First-principles data

According to PBEsol (partly with r²SCAN force constants) + T-matrix and Boltzmann transport, interstitial As in C (Fd-3m) (charge +2, 1 unpaired electron, no free-carrier scattering) (remark: the same calculation in r2SCAN missed its lab check on dopants that give free carriers; leaves out scattering by the defect's spin or reorientation; from a small supercell, whose images affect the defect strongly) has a concentration of defects at which the phonon thermal conductivity at 300 K falls by 10% of 7.4e+17 per cm³ and a concentration of defects at which the phonon thermal conductivity at 300 K falls by 50% of 1.1e+19 per cm³. According to HSE06 (partly with r²SCAN force constants) + T-matrix and Boltzmann transport, P_{As} in AlAs (aluminum arsenide) (neutral) (remark: the same calculation in r2SCAN missed its lab check) has a concentration of defects at which the phonon thermal conductivity at 300 K falls by 10% of 1.4e+19 per cm³ and a concentration of defects at which the phonon thermal conductivity at 300 K falls by 50% of 2.3e+20 per cm³. According to PBEsol (partly with r²SCAN force constants) + T-matrix and Boltzmann transport, Br_{N} in GaN (gallium nitride) (charge +2, no free-carrier scattering, averaged over directions) (remark: the same calculation in r2SCAN missed its lab check on dopants that give free carriers; the defect's scattering is probably a little low) has a concentration of defects at which the phonon thermal conductivity at 300 K falls by 10% of 3.8e+18 per cm³ and a concentration of defects at which the phonon thermal conductivity at 300 K falls by 50% of 5.9e+19 per cm³. At the PBEsol (partly with r²SCAN force constants) + T-matrix and Boltzmann transport level, As_{In} in ZnInGaO₄ (indium gallium zinc oxide) (R3m, #160) (ordered model, neutral, averaged over directions) (remark: the same calculation in r2SCAN missed its lab check; the real, disordered material conducts heat much less well) shows a concentration of defects at which the phonon thermal conductivity at 300 K falls by 10% of 4.3e+19 per cm³.